Computed values

Formula; Space group; System; Theory; Remark; Result
bond scission of adsorbed CH3CH2CHC that gives CH3CHCHC* and H* on iridium (111); -; -; RPBE//rev-vdW-DF2; -; transition-state energy relative to the adsorbed reactant 0.96 eV
gas-phase dissociative ionization e⁻ + Si(OMe)3(StBu) → Si(OMe)2(StBu) + OCH3⁺ (rearranged) + 2 e⁻; -; -; PBE0-D3(BJ)//ωB97X-D3(BJ); not checked against measurements; minimum energy thermochemically required for the reaction at 0 K 12.22 eV
dried amorphous SiO2, with strained, exposed Si and 1.4 free OH per nm²; -; "C atom (in C3H8N; bonded to 3 H and N) of reacted Zr(NEtMe)4 (split into C9H24N3Zr (on O and Si) and C3H8N (on Si)), coverage 0.69 per nm²"; PBEsol ΔSCF on r2SCAN+rVV10 geometries; "not checked against measurements; one small patch, and a learned potential made the glass; the surface is metastable, as it has a lower form; other products may be lower"; ΔEB(C 1s) relative to C bound to 3 H and N in TEMAZr vapor -0.52 eV
a-GaZnO (Ga:Zn = 1:1); -; "O atom (neighbours Ga at 1.78 Å (which has 4 O), Ga at 1.82 Å (3 O); 3.84 Å from the defect) at an O vacancy holding one H (charge -1; as H on metal; the missing O was bonded to 2 Ga and 2 Zn; nearest metals Zn at 1.9 Å, Ga at 2.1 Å, Ga at 2.1 Å, Zn at 2.2 Å and Zn at 3.2 Å)"; r2SCAN meta-GGA; "such values missed their lab check; a learned potential made the glass; metals trap two of the electrons, and in HSE06 such forms are almost never as stable as charge +1"; "electric quadrupole coupling constant C_Q of the O-17 nucleus 4.61 MHz; asymmetry ηQ of the quadrupole coupling tensor 0.53"
gaseous Ti(OiPr)3; -; name: triisopropoxotitanium; ωB97M-V//ωB97X-D3(BJ); -; "contribution of titanium 3d atomic orbitals to the molecular orbital that loses an electron on vertical ionization 76 %; contribution of titanium 4s atomic orbitals to the molecular orbital that loses an electron on vertical ionization 17 %; proportion of the orbital vacated on vertical ionisation lying outside the occupied shells of the free atoms 5 %; root-mean-square radius of the orbital emptied on vertical ionisation 1.2 Å"
charge-compensated Sr-doped tetragonal HfO2 (P42/nmc) with Sr on 6.25% of cation sites and vacancies on 3.12% of O sites; -; epitaxially strained to the (111) plane of the polar phase at -2% biaxial strain, in its own lowest-energy orientation, single Hf30Sr2O62 SQS; r2SCAN+rVV10; "not checked against measurements; the tetragonal cell is distorted, and is tetragonal only on average"; mean high-frequency relative permittivity 4.62
pseudomorphic Ru on Zn(0001); -; -; r2SCAN+rVV10; -; in-plane biaxial strain relative to the film's own bulk hcp (0001) (positive = tensile) -3.8 %
4H-CSi; -; Na in an interstitial position, 4H polytype, +1 charge state, defect concentration 1×10²⁰ cm⁻³, free-carrier scattering neglected, directionally averaged; PBEsol (partly with r2SCAN force constants) + T-matrix and Boltzmann transport; "the same calculation in r2SCAN missed its lab check on dopants that give free carriers; the defect's scattering is probably a little low; from a small supercell, whose images affect the defect strongly"; κ_lat at 300 K with defect-induced IFC changes alone (defect mass set to zero) 315 W/m·K
slab model of the monoclinic Hf0.5Zr0.5O2 (001) surface (P21/c, free-standing, 6 cation layers); -; Hf and Zr ordered on alternate planes, 2 peroxide-forming O added to each side of the 27 Å² slab cell; HSE06 on r2SCAN+rVV10 geometries; "not checked against measurements; the k-mesh can miss a band edge"; "ionization potential (IP) at the face with the higher vacuum level 8.49 eV; ionisation potential referenced to the lower of the two faces' vacuum levels 8.46 eV; electron affinity of the surface with the higher vacuum level 4.06 eV; electron affinity Eea of the termination with the lower vacuum energy 4.03 eV; theoretical VBM–CBM gap (counting any surface states) 4.43 eV"
GaInO4Zn; #160; Ga-site Er, ordered structure, neutral charge state, defect concentration 1×10²⁰ cm⁻³; HSE06 (partly with r2SCAN force constants) + T-matrix and Boltzmann transport; "the same calculation in r2SCAN missed its lab check; the real, disordered material conducts heat much less well"; "average phonon-defect scattering rate at 0.5 THz 0.014 ns⁻¹; average phonon-defect scattering rate at 1 THz 0.28 ns⁻¹; average phonon-defect scattering rate at 1.5 THz 2.3 ns⁻¹; average phonon-defect scattering rate at 2 THz 16 ns⁻¹; average phonon-defect scattering rate at 3 THz 54 ns⁻¹; average phonon-defect scattering rate at 4 THz 36 ns⁻¹"
amorphous mixed oxide of indium, gallium and zinc in the atomic proportions 1:2:1; -; "12 O atoms (those within 4 Å of the defect) at an O vacancy (charge +2; the missing O was bonded to 2 In and 1 Ga; nearest metals In at 2.4 Å, Ga at 2.6 Å, Ga at 2.8 Å, In at 3.0 Å and Ga at 3.2 Å)"; r2SCAN meta-GGA; "not checked against measurements; a learned potential made the glass; without the cell's charged background, about 0.2 eV higher per unit of positive charge"; mean O 1s ΔBE (initial state, same atoms, defective minus defect-free) 0.17 eV
fluorite-type H2Nb; #225; geometry optimized at the r²SCAN level; PBEsol + Boltzmann transport with a constant relaxation time; the same calculation in r2SCAN missed its lab check on Hall coefficients for a constant mean free path; ordinary low-field Hall coefficient RH at 295 K (negative for electrons) -1.57 ×10⁻¹⁰ m³/C
AsGa; -; Fe in an interstitial position, charge state +1, 3 unpaired electrons; r2SCAN + T-matrix; "not checked against measurements; the defect's scattering is probably a little low; a weak resonance can come from the cell's size; leaves out scattering by the defect's spin or reorientation"; resonance frequency for phonon scattering 1.4 THz
amorphous mixed oxide of indium, gallium and zinc in the atomic proportions 5:1:3; -; "Zn atom (bonded to 4 O; 2.71 Å from the defect) at an O vacancy holding two H (charge +2; as one H on metal and a hydroxyl; the missing O was bonded to 3 In and 1 Zn; nearest metals In at 2.1 Å, In at 2.1 Å, In at 2.6 Å, Zn at 2.7 Å and In at 3.6 Å)"; r2SCAN meta-GGA; "not checked against measurements; a learned potential made the glass; includes a lasting rearrangement of the glass; without the cell's charged background, about 0.2 eV higher per unit of positive charge; with the core hole its sign may differ"; "initial-state chemical shift of the Zn 1s binding energy from its mean in the defect-free film 0.08 eV; Zn 1s binding energy shift in the initial-state approximation, relative to the same atom without the defect 0.15 eV"
Si(001)-(2×1):H surface with SB steps of the rebonded type, bare only at the reaction site; -; reaction Si(SiH3)4(g) → Si(SiH3)3* + SiH3* (dissociative adsorption) at two neighbouring rebonded atoms at a step's foot (bare Si and bare Si), 4.73 nm² slab cell; r2SCAN+rVV10; -; "Si-Si distance at the transition state (a bond that the reaction forms, shorter of two) 2.53 Å; Si-Si distance at the transition state (a bond that the reaction forms, longer of two) 3.00 Å; transition-state interatomic distance of the Si–Si bond broken in the reaction 2.45 Å; lower bound on ν‡ (imaginary mode, absolute value) 328 cm⁻¹"
gaseous In(OMe)3; -; name: trimethoxoindium; B2GP-PLYP-D3(BJ)//ωB97X-D3(BJ); not checked against measurements; "IE_v 10.02 eV; adiabatic ionization potential 8.99 eV; VEA 0.32 eV; adiabatic electron affinity (EA_a) 1.47 eV; anion VDE 2.60 eV"
rock-salt AlN with 18.8% Ge substitution and 6.25% compensating cation vacancies (both per cation site); -; relaxed lattice parameters and positions (zero stress), one Al36Ge9N48 SQS, no configurational averaging; HSE06 on r2SCAN+rVV10 geometries; the same calculation in r2SCAN+rVV10 missed its lab check; energy difference from the wurtzite phase, E − E_wurtzite 365.1 meV per formula unit
ligand detachment step W((CH3)3CN)2(ad) → W((CH3)3CN)(ad) + (CH3)3CN(ad) on the (110) facet of W; -; -; harmonic transition-state theory on r2SCAN+rVV10//rev-vdW-DF2; "the same calculation in rev-vdW-DF2 missed its lab check on barriers; a bond is so stretched that an adsorbate may be little more than its pieces; a ligand is bound by another atom than usual; no saddle, and the path may rise further"; log10(k_rev/s⁻¹) at 300 °C, per site at unit coverages -0.9
gas-phase SiH3⁺ formation via e⁻ + Si2H5 → SiH2 + SiH3⁺ + 2e⁻; -; -; r2SCAN-D4//ωB97X-D3(BJ); not checked against measurements; minimum energy thermochemically required for the reaction at 0 K 10.99 eV
gaseous RuCp(SiH3)(CO); -; name: carbonyl(cyclopentadienyl)(silyl)ruthenium; binary-encounter-Bethe (BEB) theory on Hartree-Fock orbitals with an ωB97M-V threshold; "not checked against measurements; Hartree-Fock's electronic state may differ from DFT's"; "total electron-impact ionization cross section at 50 eV 21.2 Å²; total electron-impact ionization cross section at 70 eV 22.5 Å²; total electron-impact ionization cross section at 100 eV 22.0 Å²; total electron-impact ionization cross section at 200 eV 17.6 Å²; total electron-impact ionization cross section at 500 eV 10.4 Å²; total electron-impact ionization cross section at 1000 eV 6.33 Å²"
cubic AlN (110) slab model (rock salt, Fm-3m, 10 cation layers, no substrate); -; adsorbate-free; r2SCAN+rVV10; "the same calculation in HSE06 missed its lab check; the k-mesh can miss a band edge"; ionisation potential from the bulk valence band maximum averaged over the two faces 5.51 eV
HfO2 (amorphous, 6.7 surface OH per nm²); -; "surface O atom (bonded to O and 3 Hf; 4.6 Å below the adsorbate-free surface's top heavy atom; one of 2 alike) beside reacted ClF3 (split into ClF (with no bond to the surface) and 2 × F (on Hf)), coverage 0.84 × 10¹⁴ cm⁻²"; PBEsol ΔSCF on r2SCAN+rVV10 geometries; "its lab check passed, but had no case like this; one small patch, and a learned potential made the glass; other products may be lower; less sure, as electrons probably drifted into a level that the hole pulls down"; "binding energy Eb of the oxygen 1s level with respect to the vacuum level of the surface without adsorbates (calibrated to one measured line) 536.74 eV; EB(O 1s) − EB(substrate O 1s) 2.23 eV"
Rh(111) with a 1,5-cyclooctadiene adlayer; -; 1.57 nm² cell, cod: 1,5-cyclooctadiene; RPBE//rev-vdW-DF2; "not checked against measurements; a forced packing, past saturation"; "coverage-averaged adsorption energy at 3.8/nm², per adsorbate, negative when stable 1.08 eV; coverage-averaged adsorption energy at 4.5/nm², per adsorbate, negative when stable 2.33 eV"
polar o-Hf0.5Zr0.5O2 with 6.25% of the cations replaced by Ti; -; (001) film, +2% biaxial strain, one Hf15Zr15Ti2O64 SQS; r2SCAN+rVV10; -; "mean Z* of Ti 5.26 e; mean Z* of Hf 5.28 e; mean Z* of Zr 5.34 e; mean Z* of O -2.65 e"